C2 W1 Zr1 (space group P-6m2), +2% biaxial strain in the (0001) plane by PBE → volume 12.1 Å³/atom
Janus SnSSe, +0.5% biaxial strain in the (0001) plane by GW (G0W0 from PBE) → computed smallest direct gap 1.670 eV
S3 Se2 Zn5 (space group R3m) by PBEsol → hole mass (harmonic mean over directions) 0.349 m_e
P2 Ta1 V1 (space group C2), +1% biaxial strain in the (001) plane, other dimensions held by PBEsol → energy relative to the unstrained cell 4.240 meV/atom, mean in-plane stress, positive in tension 4.751 GPa